AlCu2Nb (No. 123)
functional: PET-OMat-S (machine-learned potential)
remark: without LO-TO splitting
ω_max(Γ): 283 cm^-1

HfTi2Ga4 (Immm)
functional: PBEsol
enthalpy of formation: -0.46 eV/atom

GaScY6N8 (No. 10), -3% biaxial strain parallel to (001)
functional: LDA
remark: doubtful: the gap is so narrow that the bands may be crossed or inverted
calculated smallest direct gap: 0.090 eV

Mo2AgYO8 (No. 164)
functional: PBEsol
enthalpy of formation: -2.12 eV/atom

NiV6Si (No. 200)
functional: PBEsol
total magnetic moment per atom: 0.13 μB/atom

Ag4AuHf (No. 216)
functional: PBEsol
average volume per atom: 17.6 Å³ per atom

GaFe6Ge (No. 123)
functional: PBEsol
a-axis length: 3.593 angstrom
unit-cell edge length c: 7.194 angstrom
mass per unit volume: 8.537 g/cm3
mean nearest-neighbor separation: 2.539 angstrom
minimum first-shell coordination distance d_min of Fe: 2.539 angstrom
first-shell Fe bond distance (max.): 2.545 angstrom

wolframite TaInO4 (No. 13), +1% biaxial strain parallel to (001)
functional: HSE06+BSE
electron–hole binding energy of the lowest direct excitonic state: 0.528 eV
spectral position of the lowest-energy bright exciton: 4.941 eV
real part of the complex refractive index at 589 nm with excitonic effects: 2.238